First-principles data

An H atom (neighbours In at 1.78 Å (which has 3 O), In at 2.14 Å (5 O); nearest O at 2.66 and 2.81 Å) at an O vacancy holding two H (charge 0; as two H on metals; the missing O was bonded to 3 In and 1 Zn; nearest metals In at 2.1 Å, In at 2.3 Å, Zn at 2.3 Å, In at 2.4 Å and Zn at 2.9 Å) in amorphous InGaZnO4 (a-InGaZnO4) was studied in LAK on r²SCAN geometries (remark: such values missed their lab check, which had only other elements; a learned potential made the glass; includes a lasting rearrangement of the glass), where its ²H quadrupole coupling constant C_Q equals 0.060 MHz and its EFG tensor asymmetry equals 0.15.
The etch step (*O)SiF3 + COF2(g) → *OCOF + SiF4(g) (COF2 breaking the last Si-O back bond; once the site has reacted with 2 HF) on hydroxylated (101) face of α-cristobalite (SiO2) bearing 4.9 Q³ silanols per nm² (1.63 nm² surface cell) was studied in r²SCAN+rVV10 (remark: not checked against measurements), where its reactant adsorption energy (negative if bound) equals -0.40 eV, its ΣE(isolated products) − ΣE(isolated reactants) equals -0.31 eV, its energy of the separated products relative to the separated reactants for the best site found equals -0.40 eV, its E(adsorbed products) − E(separated reactants) equals -0.58 eV and its energy required to desorb the volatile reaction product equals 0.26 eV.